Computed values

When a (100) slab of tetragonal KGaF₄ [I-4m2] (11.2 Å thick film) is calculated with LAK, the electron affinity (EA) is 3.39 eV.
We ran GGA-PBE on the (001) surface of CaWO4 [I41/a] (5.8 Å film) and found that its electron affinity (EA) is 3.28 eV.
When the (010) surface of δ-CsPbI3 [Pnma] (4.8 Å film) is calculated with GGA-PBEsol, the electron affinity (EA) is 2.89 eV.
We ran GGA-PBEsol on a (001) slab of m-ZrO₂ (5.2 Å thick film) and found that its electron affinity (EA) is 3.17 eV. When ZrO2 (phase not stated) is measured, the electron affinity is 2.5 eV.
We ran WC on the (001) surface of LaNbO4 [I41/a] (8.6 Å film) and found that its electron affinity (EA) is 2.97 eV.
When a sheet of 3R-WS2 [R3m] (3 layers) is calculated with HSE06@PBE (remark: doubtful), the electron affinity (EA) is 3.57 eV.
We ran MS2 on Si on a lattice site (SiC) in a sheet of C (sublattice concentration 1/32) (remark: doubtful) and found that its electron affinity (EA) is 4.02 eV.
We ran TPSS on a sheet of Sn2SSe3 [Pc] (2 layers) (remark: doubtful) and found that its electron affinity (EA) is 5.15 eV.
When the (001) surface of BaSeS3 [P21/m] (20.4 Å film) is calculated with GGA-PBEsol, the electron affinity (EA) is 4.03 eV.
We ran GGA-PBEsol on a (010) slab of orthorhombic MgCd₂Zn₂Te₅ [Imm2] (8.9 Å thick film) and found that its electron affinity (EA) is 3.65 eV.
When the (100) surface of rutile SnO2 [P42/mnm] (11.9 Å film) is calculated with HSEsol, the electron affinity (EA) is 6.36 eV. As measured, SnO2 (P42/mnm) has an electron affinity of 4.5 eV.
When a (001) slab of orthorhombic perovskite CdSnO₃ (5.5 Å thick film) is calculated with GGA-PBEsol, the electron affinity (EA) is 5.37 eV.
When a (010) slab of arsenopyrite-type FeSbS (5.8 Å thick film) is calculated with LDA (remark: doubtful), the electron affinity (EA) is 4.73 eV.
We ran r²SCAN on a (111) slab of diamond-cubic Ge [Fd-3m] (10.0 Å layer with hydrogen surface passivation) and found that its electron affinity (EA) is 4.07 eV.
When the (311) surface of antifluorite Li2Te [Fm-3m] (11.8 Å film) is calculated with GGA-PBE, the electron affinity (EA) is 2.35 eV.
We ran rev-vdW-DF2 on an isolated sheet of 3R-GaSe (2L) and found that its electron affinity (EA) is 4.32 eV. In the lab, GaSe (phase not stated) shows an electron affinity of 3.35 eV.
When a (100) slab of monoclinic Cu₃In₂AlO₆ [C2/m] (14.3 Å thick film) is calculated with GGA-PBE, the electron affinity (EA) is 5.50 eV.
When a film with its surfaces parallel to the (100) planes of SiO₂ (ca. 8 Å thick) is calculated with PBEsol+D3(BJ), the electron affinity (EA) is 4.08 eV.
We ran GGA-PBE on the (110) surface of Ba2ZnMoO6 [Fm-3m] (8.7 Å film) and found that its electron affinity (EA) is 3.80 eV.
When a (100) slab of orthorhombic CsCNS [Pnma] (4.0 Å thick film) is calculated with revTPSS, the electron affinity (EA) is 1.32 eV.
We ran HSE06@PBE on a film with its surfaces parallel to the (110) planes of InSb (ca. 12 Å thick) and found that its electron affinity (EA) is 3.90 eV.
When the (11-20) surface of Ga2AlAs2Sb [P3m1] (4.2 Å film) is calculated with optB88-vdW, the electron affinity (EA) is 3.66 eV.
We ran WC on the (001) surface of La4Y2O9 [C2/m] (8.8 Å film) and found that its electron affinity (EA) is 0.78 eV.
When a sheet of SiP [C2/m] (3 layers) is calculated with HSE06@PBE, the electron affinity (EA) is 3.75 eV.
We ran r²SCAN on the (010) surface of PbZnO2 [P21/m] (16.5 Å film) (remark: doubtful: the cells may differ in a second way, such as a distortion that only some of them made, so their differences needn't come from the stated change) and found that its electron affinity (EA) is 2.92 eV.
When a neutral W vacancy (VW) in a sheet of MoWS₄ (simulation box of 36 atoms) is calculated with GGA-PBE, the electron affinity (EA) is 5.45 eV.
When the (001) surface of rock-salt MgSe [Fm-3m] (8.2 Å film) is calculated with GGA-PBE, the electron affinity (EA) is 3.48 eV.
We ran r²SCAN on the (110) surface of LaH3 [Fm-3m] (5.8 Å film) and found that its electron affinity (EA) is 1.37 eV.
When a sheet of HfSTe is calculated with HSE (remark: doubtful), the electron affinity (EA) is 4.49 eV.
When the (010) surface of In2ScAlN4 [Cm] (3.4 Å film) is calculated with r²SCAN, the electron affinity (EA) is 3.15 eV.
When a neutral Mo vacancy in a sheet of MoTe2 (36-atom cell) is calculated with HSE (remark: doubtful), the electron affinity (EA) is 4.43 eV.
We ran LDA on a (100) slab of orthorhombic GeSc₂Se₂Te₂ [Imm2] (8.4 Å thick film) and found that its electron affinity (EA) is 4.36 eV.